DFT results

SevenNet-0 (machine-learned potential) gives Al<sub>4</sub>AsS<sub>3</sub> (I4/mmm) a volume per atom of 17 A^3/atom.

HSEsol predicts that MgPbPAs (I2<sub>1</sub>2<sub>1</sub>2<sub>1</sub>) has a calculated direct band gap of 0.696 eV.